Calculated properties

We ran PET-OMat-S (machine-learned potential) on the La-Pt-Au-Sn compound La₂Pt₃AuSn₄ [Amm2] and found that its ΔHf is -0.77 eV atom⁻¹.

We ran GGA-PBEsol on the (112̄0) facet of gallium aluminum oxide GaAlO₃ [R3c] (slab thickness = 7.3 Å) and found that its valence band maximum below the vacuum level is 7.08 eV.

We ran SevenNet-l3i5 (machine-learned potential) on the (110) surface of Ru2CoNi [Pmmm] (6.3 Å film) and found that its surface energy is 2.33 J m-2.

We ran LDA on Ge_{Sb} (5-fold site) in lanthanum palladium antimonide LaPd₂Sb₂ [P4/nmm] (with 25% germanium) and found that its electronic DOS in a window of about ±0.4 eV centered on the Fermi energy is 0.484 states/eV per atom.

When a rutile-type SiO₂(100) slab (slab thickness = 6.3 Å) is calculated with GGA-PBEsol, the CBM depth below vacuum is 4.05 eV. Measurements on SiO2 (phase not stated) find an electron affinity of 0.9 eV.

When a neutral Sb vacancy in ScGe2SbTe5 [P3m1] (36-atom cell) is calculated with r2SCAN+rVV10 (remark: doubtful), the net magnetic moment of the simulation cell (spin only) is 0.975 μ_B.

We ran LDA on the (110) facet of indium aluminum nitride InAlN₂ [I4̄2d] (slab thickness = 8.3 Å) (remark: doubtful: it includes the strain energy of another functional's geometry) and found that its surface energy is 2.08 J m-2.

We ran GGA-PBE on the cobalt iridium nickel silicide Co₂IrNiSi₄ [Pm] and found that its atomic volume is 12.6 Å3/atom.